DFT results

crystal  system  method  remark  result
dried amorphous SiO$_{2}$ substrate with exposed, strained silicon sites and 1.4 × 10¹⁴ free OH groups per cm²  O atom (in C2H5O; bonded to C, and to Si of the surface) of reacted Si(OEt)4 (split into C6H15O3Si (on O) and C2H5O (on Si)), 0.69 nm⁻² coverage  r2SCAN ΔSCF on r2SCAN+rVV10 geometries  its lab check passed, but had no case like this; one small patch, and a learned potential made the glass; the surface is metastable, as it has a lower form; other products may be lower  O 1s BE (vs. E$_{vac}$ of the adsorbate-free surface, one-point calibration to experiment) 537.82 eV; ΔBE(O 1s) vs. the substrate peak -0.35 eV; initial-state contribution to the O 1s core-level shift relative to the substrate peak -0.19 eV; final-state contribution to the O 1s core-level shift relative to the substrate peak -0.16 eV
Ir(111)-(2×2) with 0.25 ML of O in fcc sites  surface O atom (bonded to Ir, and to C and Al of the adsorbate; 0.9 Å above the adsorbate-free surface's top heavy atom) beside reacted AlMeCl2 (split into AlCl2 (on Ir and O) and CH3 (on O)), 0.98 nm⁻² coverage  PBEsol ΔSCF on r2SCAN+rVV10 geometries  its lab check passed, but had no case like this; other products may be lower  O 1s BE (vs. E$_{F}$, one-point calibration to experiment) 531.24 eV
clean (0001) surface of ruthenium  O atom (in C13H17HfO; bonded to C and Hf, and to Ru of the surface) of reacted Hf(MeCp)2Me(OMe) (split into C13H17HfO (on Ru) and CH3 (on Ru)), 0.63 nm⁻² coverage  RPBE ΔSCF on r2SCAN+rVV10 geometries  its lab check passed, but had no case like this; other products may be lower  O 1s BE (vs. E$_{F}$, one-point calibration to experiment) 531.65 eV
Al$_{2}$O$_{3}$ (amorphous, 7.2 surface OH per nm²)  surface O atom (bonded to H and 2 Al; donating an H bond to O; 2.5 Å below the adsorbate-free surface's top heavy atom) beside intact adsorbed SiF4, 0.90 nm⁻² coverage  PBEsol ΔSCF on r2SCAN+rVV10 geometries  its lab check passed, but had no case like this; one small patch, and a learned potential made the glass; the surface is metastable, as it has a lower form; a bond of the surface opens  O 1s BE (vs. E$_{vac}$ of the adsorbate-free surface, one-point calibration to experiment) 538.09 eV; ΔBE(O 1s) vs. the substrate peak 2.05 eV
InGaZnO$_{4}$ (amorphous, 6.9 surface OH per nm²)  surface O atom (bonded to Ga, and to Si of the adsorbate; 0.4 Å below the adsorbate-free surface's top heavy atom; one of 2 alike) beside the adsorbed product of the step O-H* + O-SiMe2(NMe2)* → (O)2SiMe2* + HNMe2 (earlier: SiMe2(NMe2)2 binds at O-H and loses NMe2 as HNMe2), 0.86 nm⁻² coverage  PBEsol ΔSCF on r2SCAN+rVV10 geometries  its lab check passed, but had no case like this; one small patch, and a learned potential made the glass; the surface is metastable, as it has a lower form; the product may have lower forms  O 1s BE (vs. E$_{vac}$ of the adsorbate-free surface, one-point calibration to experiment) 535.43 eV; ΔBE(O 1s) vs. the substrate peak 0.79 eV
hydroxyl-covered anatase TiO$_{2}$(001) with a terminal OH density of 4.7 × 10¹⁴ cm⁻²  surface O atom (bonded to H and 2 Ti; 1.1 Å below the adsorbate-free surface's top heavy atom) beside reacted MoF6 (split into F5MoO (with O from the slab, on Ti) and F (on Ti)), 0.78 nm⁻² coverage  r2SCAN ΔSCF on r2SCAN+rVV10 geometries  its lab check passed, but had no case like this; the real surface's full reconstruction is left out; other products may be lower  O 1s BE (vs. E$_{vac}$ of the adsorbate-free surface, one-point calibration to experiment) 537.20 eV; ΔBE(O 1s) vs. the substrate peak 1.55 eV; initial-state contribution to the O 1s core-level shift relative to the substrate peak 0.35 eV; final-state contribution to the O 1s core-level shift relative to the substrate peak 1.20 eV
Si$_{4}$O$_{5}$N$_{2}$ layer on the (001) surface of silicon  mean line of the regular O atoms inside the amorphous Si4O5N2 in a stack  r2SCAN ΔSCF on HSE06 geometries  one small model of the interface  E$_{VBM}$(Si) − E$_{CL}$(O 1s), calibrated to one experimental line 532.35 eV
clean (111) surface of rhodium  O atom (in C5O5W; bonded to C and W) of the adsorbed product of the step W(CO)5* → W(CO)4* + CO* (earlier: W(CO)6 dissociates at its bond to CO), 1.01 nm⁻² coverage  PBEsol ΔSCF on r2SCAN+rVV10 geometries  its lab check passed, but had no case like this; the product may have lower forms  O 1s BE (vs. E$_{F}$, one-point calibration to experiment) 530.96 eV
Si(100)-(2×1), with one OH and one H on each dimer, and every OH on the same side of the row  surface O atom (bonded to Si, and to Al of the adsorbate; level with the adsorbate-free surface's top heavy atom; one of 2 alike) beside the adsorbed product of the step O-H* + O-AlCl2* → (O)2AlCl* + HCl (earlier: AlCl3 monomer binds at O-H and loses Cl as HCl), coverage 0.85 per nm²  r2SCAN ΔSCF on r2SCAN+rVV10 geometries  its lab check passed, but had no case like this; the product may have lower forms  O 1s BE (vs. E$_{vac}$ of the adsorbate-free surface, one-point calibration to experiment) 535.70 eV
bare GaAs(110)  O atom (in O2; bonded to O, and to As and Ga of the surface) of reacted O3 (split into O2 (on As and Ga) and O (on Ga)), coverage 0.74 per nm²  PBEsol ΔSCF on r2SCAN+rVV10 geometries  its lab check passed, but had no case like this; other products may be lower; less sure, as electrons probably drifted into a level that the hole pulls down  O 1s BE (vs. E$_{vac}$ of the adsorbate-free surface, one-point calibration to experiment) 537.55 eV
hydroxylated (-111) face of monoclinic-phase HfO$_{2}$ bearing 2.3 terminal and 2.3 bridging OH groups per square nanometer  O atom (in CO2; bonded to C, and to Hf of the surface; one of 2 alike) of reacted CO2 (turned into CHO3 (with OH from the slab, on Hf)), 0.76 nm⁻² coverage  r2SCAN ΔSCF on r2SCAN+rVV10 geometries  its lab check passed, but had no case like this; other products may be lower  O 1s BE (vs. E$_{vac}$ of the adsorbate-free surface, one-point calibration to experiment) 537.36 eV; ΔBE(O 1s) vs. the substrate peak 2.15 eV; initial-state contribution to the O 1s core-level shift relative to the substrate peak 0.80 eV; final-state contribution to the O 1s core-level shift relative to the substrate peak 1.35 eV
hydroxylated m-ZrO$_{2}$(-111) at a bridging OH coverage of 4.5 nm⁻²  -  r2SCAN ΔSCF on r2SCAN+rVV10 geometries  its lab check passed, but had no case like this  O 1s core ionization energy at an interior site around 5 Å deep (from the vacuum level, calibrated to one experimental peak) 534.66 eV
(0001) face of wurtzite-structure ZnO after hydroxylation, carrying 5.6 OH bridges per nm²  O atom (in C2H5O3Zn; bonded to C and O) of the adsorbed product of the step O-ZnEt* + O3 → O-Zn(OOOEt)* (earlier: ZnEt2 binds at O-H and loses Et as C2H6), 0.92 nm⁻² coverage  PBEsol ΔSCF on r2SCAN+rVV10 geometries  its lab check passed, but had no case like this; the slab has an unscreened polarization field; the slab's own field lowers the top's lines by roughly 0.2 eV against the substrate's; the product may have lower forms; less sure, as electrons probably drifted into a level that the hole pulls down  O 1s BE (vs. E$_{vac}$ of the adsorbate-free surface, one-point calibration to experiment) 536.45 eV; ΔBE(O 1s) vs. the substrate peak 2.93 eV
bare MgO(100)  surface O atom (bonded to 5 Mg, and to Si of the adsorbate; 0.1 Å above the adsorbate-free surface's top heavy atom) beside intact adsorbed trisilylamine, coverage 0.71 per nm²  PBEsol ΔSCF on r2SCAN+rVV10 geometries  its lab check passed, but had no case like this; at best metastable, as a reacted form is lower  O 1s BE (vs. E$_{vac}$ of the adsorbate-free surface, one-point calibration to experiment) 535.58 eV; ΔBE(O 1s) vs. the substrate peak 1.54 eV
clean (111) surface of copper  O atom (in O2S; bonded to S, and to Cu of the surface; one of 2 alike) of reacted SO2Cl2 (split into O2S (on Cu) and 2 × Cl (on Cu)), 1.14 nm⁻² coverage  r2SCAN ΔSCF on r2SCAN+rVV10 geometries  its lab check passed, but had no case like this; other products may be lower  O 1s BE (vs. E$_{F}$, one-point calibration to experiment) 530.73 eV
HfO$_{2}$/SiO$_{2}$ bilayer on (110) silicon  mean line of the regular O atoms inside the amorphous HfO2 in a stack  PBEsol ΔSCF on HSE06 geometries  one small model of the interface; includes this model's interface dipole  E$_{VBM}$(Si) − E$_{CL}$(O 1s), calibrated to one experimental line 530.68 eV